Simulation summary

monoclinic Al1 Ga1 S2 Te1 [Cc] | r²SCAN | energy per atom referenced to the Pmm2 atomic arrangement: 0.130 meV/atom
orthorhombic Hg2 Mg1 Se1 Te3 Zn1 [Amm2] | LDA (remark: doubtful: it includes the strain energy of another functional's geometry) | energy per atom referenced to the Pmm2 atomic arrangement: 2.541 meV/atom
monoclinic ordered Ta0.25Nb0.75N [C2/c] | SCAN (remark: doubtful: it includes the strain energy of another functional's geometry) | energy per atom referenced to the Pmm2 atomic arrangement: -2.112 meV/atom
orthorhombic Al2 As1 Ga2 Sb3 [Fmm2], Aem2 ordered phase | PET-OMAD-S (machine-learned potential) | energy per atom referenced to the Pmm2 atomic arrangement: -3.118 meV/atom
orthorhombic Ge2 Hg2 S1 Se1 [Fmm2] | WC (remark: doubtful: it includes the strain energy of another functional's geometry) | energy per atom referenced to the Pmm2 atomic arrangement: -3.385 meV/atom
monoclinic ordered InAs0.25Sb0.75 [Pc] | HSE12 (remark: doubtful: it includes the strain energy of another functional's geometry) | energy per atom referenced to the Pmm2 atomic arrangement: -0.201 meV/atom
monoclinic Bi1 Cu4 In3 [C2/c] | HSE06 (remark: doubtful: it includes the strain energy of another functional's geometry) | energy per atom referenced to the Pmm2 atomic arrangement: -3.586 meV/atom
tetragonal As1 Ga1 In1 P1 [I-4m2] | optB88-vdW | energy per atom referenced to the Pmm2 atomic arrangement: 8.115 meV/atom
tetragonal S1 Se1 Si1 [I-4m2] | rev-vdW-DF2 | energy per atom referenced to the Pmm2 atomic arrangement: 1.330 meV/atom
In2GaBP4 [Aem2] | PBEsol | energy per atom referenced to the Pmm2 atomic arrangement: -32.56 meV/atom
orthorhombic Ga1 N4 Sc1 Y2 [Fmmm] | RPA@r²SCAN | energy per atom referenced to the Pmm2 atomic arrangement: 14.06 meV/atom
ScCoBC [Pm], Pm order with 100% unlike pairs | HSE06 (remark: doubtful: it includes the strain energy of another functional's geometry) | energy per atom referenced to the Pmm2 atomic arrangement: -38.16 meV/atom
monoclinic ordered In0.25Al0.75As [Pc] | sX-LDA (remark: doubtful: it includes the strain energy of another functional's geometry) | energy per atom referenced to the Pmm2 atomic arrangement: 1.161 meV/atom
orthorhombic Hg1 Mg2 Se1 Te3 Zn1 [Amm2] | PBEsol | energy per atom referenced to the Pmm2 atomic arrangement: -22.96 meV/atom
monoclinic Bi1 In4 P2 Sb1 [Pm], Pm configuration, 83% heteroatomic pairs | PBEsol | energy per atom referenced to the Pmm2 atomic arrangement: 0.745 meV/atom
monoclinic B4 Fe3 Mn1 [C2/c] | HISS (remark: doubtful: it includes the strain energy of another functional's geometry) | energy per atom referenced to the Pmm2 atomic arrangement: 17.06 meV/atom